Within PBEsol, the (11-20) facet of Hg1 Te3 Zn2 in P3m1 (thickness t = 8.8 Å) is found to have a VBM depth below vacuum of 5.11 eV.